According to DFT (r2SCAN), Mn6Si6Zr (P6/mmm) has a magnetic moment per atom of 0.00 μB per atom.
At the r2SCAN+rVV10 level, Cl16HgK8Pb3 (C2/m) shows a magnetic moment per atom of 0.00 μB per atom.
According to r2SCAN+rVV10, Ag2CdO4Si (I-4) has a magnetic moment per atom of 0.00 μB per atom.
At the r2SCAN+U level, Ni2FeO4 (Fd-3m) shows a magnetic moment per atom of 0.29 μB per atom.